Calculated properties

hybrid DFT (HSE06) run on Ga5NPAs3 (P1, #1), P1 ordered phase, 40% dissimilar pairs finished: density = 5.241 g/cm³, average nearest-neighbour interatomic distance = 2.240 Å, a = 6.602 Å, b = 7.659 Å, lattice constant c = 8.480 Å
DFT (r2SCAN) run on Au2In2Bi (P3m1, #156) finished: density = 10.89 g/cm³, average nearest-neighbour interatomic distance = 2.844 Å, a = 4.491 Å, lattice constant c = 7.268 Å, mean distance d_avg of the 6 nearest atoms from the Bi site = 3.061 Å
DFT (r2SCAN) run on Pb4Zn4Se7Te (P3m1) finished: density = 6.064 g/cm³, average nearest-neighbour interatomic distance = 2.638 Å, a = 4.117 Å, lattice constant c = 33.04 Å, mean distance d_avg of the 4 nearest atoms from the Pb site = 3.010 Å
DFT (PBEsol) run on WCo3 (P4/mmm, #123) finished: density = 12.84 g/cm³, average nearest-neighbour interatomic distance = 2.489 Å, a = 2.613 Å, lattice constant c = 13.67 Å, mean distance d_avg of the 8 nearest atoms from the W site = 2.609 Å